Q: What does HSE06 give for a neutral Gd interstitial (Gd_i) in barium gadolinium chloride (BaGdCl5) (space group C2/c) (simulation box of 28 atoms)?
A: The calculated width of the largest electronic gap close to EF is 3.360 eV, the calculated energy gap between occupied and unoccupied states is 0.066 eV, the net magnetic moment of the simulation cell (spin only) is 38 Bohr magnetons and the largest local spin magnetic moment μ_spin is 7.416 Bohr magnetons.